1. Mo(110) surface with a 1/2 ML (2×1) oxygen overlayer in threefold sites, surface O atom (bonded to 3 Mo, and to Ti of the adsorbate; 0.2 Å above the adsorbate-free surface's top heavy atom; one of 2 alike) beside the adsorbed product of the step TiCl4 → TiCl3* + Cl*, coverage = 0.89/nm2: r²SCAN+rVV10 (remark: the product may have lower forms) minimum O–Mo bond length 2.07 Å, longest O–Mo bond length 2.39 Å, O(surface)-Ti(adsorbate) bond distance 1.87 Å